Calculated properties

| compound | space group | system | measured | method | calculated band gap [eV] |
|---|---|---|---|---|---|
| NbWS2Se2 | Pm | -1.5% uniaxial strain along [010] | - | LDA | 0.00 |
| Hg6S2Se3Te | P3m1 | +1% biaxial strain in the (0001) plane | - | HSE | 0.00 |
| YGa2Al3N6 | P3m1 | - | - | GGA-PBEsol | 2.10 |
| RbLaRu2O6 | P4/mmm | - | - | r²SCAN | 0.00 |
| ordered Ge0.5Si0.5C | P3m1 | - | - | HSE06@PBE | 2.61 |
| PdNiGeSi | Pm | +1.5% biaxial strain in the (001) plane | - | r²SCAN | 0.00 |
| calomel (HgCl) | - | +1% biaxial strain in the (100) plane | unstrained HgCl (I4/mmm): band gap 3.5 eV | rev-vdW-DF2 | 2.09 |
| c-BN | - | +1% biaxial strain in the (001) plane | unstrained BN (cubic, F-43m): band gap 6.4 eV | GW (G₀W₀@LDA) | 6.03 |
| KBiZr2O6 | P4/mmm | - | - | GGA-PBE | 2.01 |
| Pb3SeO6 | Cmcm | at 6 GPa | - | r²SCAN | 1.94 |
| wurtzite MgTe | - | started as Cmc21 | band gap 3.49 eV (β, wurtzite, direct) | GW (G₀W₀@PBE) | 3.53 |
| ordered GaSe0.5S0.5 | - | freestanding sheet, +3% biaxial strain in its plane | - | HSE06@PBE | 2.18 |
| ordered Hf0.25Ti0.75O2 | C222 | - | - | GW (G₀W₀@PBEsol) | 3.83 |
| GeZr2O6 | Immm | - | - | PBE0@PBE | 2.88 |
| KSc2AgS4 | P2/m | on the lattice of KSc2AgSe4 | - | GGA-PBEsol | 1.52 |
| Pb3SnSeTe3 | P4/mmm | -1% uniaxial strain along [110] | - | GGA-PBEsol | 0.00 |